Simulation summary

Within vdW-DF3-opt2, Sr$_2$Bi$_2$O$_5$ in Pnma, no. 62 is found to have an average volume per atom of 19 Å3/atom.